Simulation summary

compound & space group & functional & hole effective mass (harmonic mean over directions) [m₀] \\
\hline
InGa5P4As2 & P3m1 & DFT (LDA) & 0.191 \\